The reaction HfCp(NMe2)3 → C11H22HfN3* + H* (by C-H scission; HfCp(NMe2)3 = (cyclopentadienyl)tris(dimethylamido)hafnium) at a full inhibitor layer of 1,3-dimethylimidazol-2-ylidene (bound by IMe → C5H7N2* + ½ H2; 3.4 per nm²) on clean Cu(111) (1.48 nm² of surface per supercell) was studied in r2SCAN+rVV10 (remark: the inhibitors move aside, over an unknown barrier), where its q_Bader of the reacting Cu atom at the transition state equals -0.03 e, its q_Bader of the reacting C atom at the transition state equals 0.41 e and its q_Bader of the reacting H atom at the transition state equals -0.24 e.